r²SCAN+rVV10 gives tetragonal magnesium mercury zinc selenide Mg₂HgZnSe₄ (space group I4̄2m) (at a temperature of 300 K) a frequency below which heat is carried in 100 nm grains (50%) of 61 cm-1 and a frequency below which heat is carried in 100 nm grains (90%) of 118 cm-1.
r²SCAN gives Cu2MgSnS4 (space group I-42m) (at 300 K) a frequency below which heat is carried in 100 nm grains (50%) of 46 cm-1 and a frequency below which heat is carried in 100 nm grains (90%) of 87 cm-1.